- tetragonal scandium gallium germanide (Sc3Ga2Ge3) (I4cm), (100) surface plane: r²SCAN surface formation energy 1.01 J m⁻²
- monoclinic Ni15PdSi8O32(001) surface (C2/m): r²SCAN+U surface formation energy 1.74 J m⁻²
- monoclinic Gd4O4(BO3)Cl(100) surface (P21/c): r²SCAN surface formation energy 0.74 J m⁻²
- orthorhombic KMnPO4·H2O(110) surface (Pmn21): r²SCAN+U+rVV10 surface formation energy 0.58 J m⁻²